DFT results

When an O vacancy with added 2 H near the interface of amorphous HfO2 on amorphous SiO2 (model 2) (1.0 Å into the amorphous HfO2 from interface 1) is calculated with HISS (remark: one site in one model; shallow levels aren't counted; the passivant doesn't stay bonded at the defect; a nearby site is lower; a lower state of another sort isn't counted), the stable charge state at the VBM of amorphous HfO2 is 4 e and the charge state of lowest formation energy at the conduction band minimum of amorphous HfO2 is 0.00 e. When O-vacancy defect near the interface of an amorphous HfO2 film on amorphous Al2O3 (a-HfO2 side, 5.5 Å from interface 1, site with 3 Hf nearest neighbors) is calculated with HSE06 (remark: one site in one model; shallow levels aren't counted; a lower structure may be missing), the stable charge state at the VBM of amorphous HfO2 is 2 e and the charge state of lowest formation energy at the conduction band minimum of amorphous HfO2 is 0.00 e.